Simulation summary

Formula; Symmetry; System; Theory; Remark; Formation energy E_f [eV]
GaAl₅N₆; Cm; neutral nitrogen monovacancy (site 6 of 6), pure-element reservoirs, 36-atom supercell; MACE-MPA-0+D3(BJ) (machine-learned potential); -; 5.77
Li4Cl3Br; R-3m; neutral Li vacancy (next to 6 Cl), 32-atom cell, from the pure elements; PBEsol; doubtful: it includes the strain energy of another functional's geometry; 4.16
ordered Hf₀.₆Zr₀.₄N; C2/m; neutral nitrogen monovacancy (next to 3 Hf and 3 Zr), pure-element reservoirs, 30-atom supercell; PBE; -; 3.23
CsCl-type MnHg; -; neutral manganese monovacancy, 32-atom supercell, Mn-rich conditions; PBE; -; -0.32
SnSi2; P3m1; neutral Sn vacancy (site 2 of 2), 24-atom cell, Si-rich; PW91; doubtful: it includes the strain energy of another functional's geometry; 3.35
ordered Hf₀.₇₅Ti₀.₂₅N; Pm3̄m; neutral hafnium monovacancy, pure-element reservoirs, 32-atom supercell; SevenNet-l3i5 (machine-learned potential); -; 2.70
CoNi₃Si₈; Cmmm; neutral nickel monovacancy (site 2 of 2), pure-element reservoirs, 24-atom supercell; MACE-MPA-0 (machine-learned potential); -; 2.46
NbP; I41md; neutral Nb interstitial, 36-atom cell, P-rich; PBEsol; doubtful; 6.96